Calculated properties

Compound & Space group & Case & Functional & Remark & Result \\
\hline
the gas-phase reaction Cd(OiPr)2 → Cd(OH)(OiPr) + propene & - & - & PBE0-D3(BJ) & not checked against measurements & reaction enthalpy at 298 K 70.0 kJ/mol; reaction entropy at 298 K and 1 bar 192 J/(mol K) \\
clean Si(001)-(2×1) surface & - & band of the Si-P stretch of PH2 bonded to Si (mixed with the motion of the slab's own bonds; one mode per cell) at the reacting site after the step PH3(g) → PH2* + H* (at the two atoms of one dimer (bare Si and bare Ge)), cell area 2.4 nm² & PBEsol & the product may have lower forms & harmonic wavenumber 453 cm-1 \\
amorphous Si$_{3}$N$_{4}$ with surface densities of 4.3 NH$_{2}$ and 4.3 NH per nm² & - & tetrakis(dimethylamido)hafnium adsorbed on a full inhibitor layer of butylamine (bound by BuNH2 → C4H11N*; 1.7 per nm²), less one molecule per cell,, A = 1.16 nm², P = 10 Pa & transition-state theory on rev-vdW-DF2//r2SCAN+rVV10 & not checked against measurements; one patch of a glass that a learned potential made; the slab has a lower form; with estimated vibrations & log10 of the equilibrium fractional coverage by the intact molecule, ignoring reactions (250 °C) -8.6 \\
α-AlF$_{3}$(01$\bar{1}$2) at the pentacoordinated surface site & - & reaction Al* + F* + HCOOH(g) → Al(HCOO)* + HF(g) at a top Al atom (originally bonded to 5 F), 1.92 nm² surface cell & ωB97M-V//r2SCAN+rVV10 & not checked against measurements & reaction energy of the ligand's uptake -1.13 eV \\
C3≡Si• dangling bond near the Al$_{2}$O$_{3}$/4H-SiC(0001) interface & - & 0.8 Å into the 4H-SiC from interface 1, the Si face, (0001), of 4H-SiC against Al2O3, total charge 0, reaction: Si• + H2 → Si-H + H & HISS + transition-state theory with a kT/h prefactor & one path at one site in one model; the same calculation in HSE06 missed its lab check & log10 of the zero-point-corrected forward rate per second (at 125 °C) 7.6; log10 of the zero-point-corrected forward rate per second (at 400 °C) 10.0 \\
electron-attachment-induced cleavage of vapor-phase CFClI into neutral CFI and the atomic chlorine anion & - & - & CCSD(T)//ωB97X-D3(BJ) & not checked against measurements & thermochemical threshold energy at 0 K -0.90 eV \\
InGaZnO$_{4}$ in a low-density amorphous state at 4.75 g/cm³ & - & In atom (bonded to 6 O at 2.10 to 2.31 Å), quenched, defect-free, sample ID 6 & r2SCAN & such values missed their lab check, which had only other elements; a learned potential made the glass & quadrupole coupling C_Q of ¹¹⁵In -230 MHz; field-gradient asymmetry η 0.76 \\
amorphous phase of Si$_{2}$N$_{2}$O & - & reaction Si-N + HBr → Si-Br + H-N of one molecule with one Si-N bond, single bond of length 1.73 Å chosen for a low saddle-point energy, nearest neighbours 1 O and 3 N for the attacked Si and 3 Si for the leaving N, angles to the bond at the latter 93° and 156° & r2SCAN+rVV10 & a learned potential made the glass; the highest of 2 saddles; the attacked bond doesn't fully break; a higher saddle may lie on the way & computed gap of the cell at Γ (at the transition state) 3.21 eV \\
amorphous In-Ga-Zn oxide (In:Ga:Zn = 2:1:1) & - & Zn atom (bonded to 4 O at 1.94 to 2.02 Å), defect-free, quenched sample 6 & r2SCAN with semicore states & such values missed their lab check; a learned potential made the glass & quadrupole coupling C_Q of ⁶⁷Zn -15.8 MHz \\
the gas-phase dissociation GaH(OiPr) → GaH + OiPr & - & - & CCSD(T)//ωB97X-D3(BJ) & not checked against measurements & bond dissociation energy at 0 K 2.44 eV \\
F-43m SiGe host with indium incorporated at 1.56% of the germanium lattice positions (3.7×10²⁰ cm⁻³) & - & ordered alloy, neutral dopants in a periodic supercell, undoped r2SCAN lattice parameters, without SOC & TASK on r2SCAN geometries & the same calculation in HSE06 missed its lab check & computed change in the band gap (undoped host with as many holes in jellium) 0.009 eV; optical effective mass (undoped host with as many holes in jellium) 0.273 m_e; unscreened plasma energy (undoped host with as many holes in jellium) 1.36 eV \\
silicon carbide (SiC) & P6$_{3}$mc & polytype 4H, shear plane (10$\bar{1}$0), shear direction [$\bar{1}$2$\bar{1}$0], other σ$_{ij}$ = 0 & r2SCAN & - & true shear stress (at 1.4% shear strain) 2.93 GPa; true shear stress (at 3.5% shear strain) 7.29 GPa; true shear stress (at 7% shear strain) 14.3 GPa; true shear stress (at 10.5% shear strain) 20.8 GPa; true shear stress (at 14% shear strain) 26.5 GPa; true shear stress (at 17.5% shear strain) 31.4 GPa \\